DFT results

Within r2SCAN+U, Mn2ZrF8 in #82 is found to have an energy above the convex hull of 0.0 meV/atom and a mass density of 4.32 g/cm³.
Within r2SCAN+rVV10, AsTe3 in #166 is found to have a heat of formation of 0.1 eV per atom.
Within r²SCAN, ScNiGe2 in Immm is found to have a shear elastic modulus of 54.2 GPa, a Young's modulus E of 141 GPa, a Poisson's coefficient ν of 0.30, a mass density of 6.42 g/cm³, an inverse volume compressibility of 119 GPa and a universal anisotropy of 0.63.
BaPbSn2Se4 in #10 was studied in r2SCAN+rVV10 shifted to the HSE06 gap, where its refractive index n (λ → ∞) equals 3.77, its high-frequency dielectric constant ε_∞ equals 14.2, its n(589 nm) equals 4.71, its birefringence Δn at long wavelengths equals 0.040, its birefringence at 589 nm equals 0.446 and its lowest photon energy with direct absorption coefficient α_dir ≥ 1 μm⁻¹ equals 0.99 eV.
99Ru Mössbauer spectroscopy of Sc3WRu4 in #166 was studied in r²SCAN, where its average isomer shift relative to Ru metal equals -0.07 mm/s.
Cs2TiO(P2O7) in #19 was studied in r²SCAN, where its shear elastic modulus equals 16.2 GPa, its Young's modulus E equals 41.0 GPa, its Poisson's coefficient ν equals 0.27, its mass density equals 3.58 g/cm³, its inverse volume compressibility equals 28.3 GPa and its universal anisotropy equals 0.94.
Within r²SCAN, CaLaRh5As2 in #123 is found to have a heat of formation of -0.7 eV per atom.
Within r²SCAN, WFe2P12 in #60 is found to have a W 5d partial density of states at the Fermi level per eV per W atom of 0.24, a Fe 3d partial density of states at the Fermi level per eV per Fe atom of 0.050 and a P 3p partial density of states at the Fermi level per eV per P atom of 0.014.
Within r²SCAN, FePd4Zn3 in #123 is found to have a number of electrons in occupied 3d states per Fe atom of 6.5, a DOS-weighted average of E − E_F over occupied Fe 3d states of -3.50 eV, a number of electrons in occupied 4d states per Pd atom of 9.5, a DOS-weighted average of E − E_F over occupied Pd 4d states of -3.37 eV, a number of electrons in occupied 3d states per Zn atom of 10 and a DOS-weighted average of E − E_F over occupied Zn 3d states of -7.48 eV.
orthorhombic GdMnO3 was studied in r2SCAN+U, where its spin splitting between the valence band edges equals 1.65 eV and its CBM offset between the two spin channels equals 1.94 eV.
Within r²SCAN, Mg2MnPd8 in C2/m is found to have an elastic constant C44 of 77.8 GPa, an elastic constant C55 of 33.7 GPa, an elastic constant C66 of 76.7 GPa, an elastic constant C15 of -20.8 GPa, an elastic constant C25 of -0.2 GPa and an elastic constant C35 of 16.0 GPa.
Within r²SCAN, Ce2UOs3 in R-3m is found to have a dip position in the reflection spectrum of 650 nm and a reflectance at the dip of 55 %.